First-principles data

1. BiInTeS2 (P21/m), Bi on In's site: HSE06 (remark: further charges may be stable) transition level above valence band (+2/0) 0.71 eV, transition level below conduction band (+2/0) 0.90 eV
2. Cu2CdSiSe4 (Pmn21, #31), Cu-on-Cd antisite defect: DD-RSH-CAM transition level above valence band (0/-1) 0.79 eV, transition level below conduction band (0/-1) 1.34 eV
3. Mg2CdTe3 (Cc), Tb on Cd's site: HSE06 (remark: 4f levels left out) transition level above valence band (+1/-1) 2.42 eV, transition level below conduction band (+1/-1) 0.29 eV
4. Sr2ZnBiP (P21/m, #11), Zn-site Li: HSE06 transition level above valence band (0/-1) 0.00 eV, transition level below conduction band (0/-1) 0.84 eV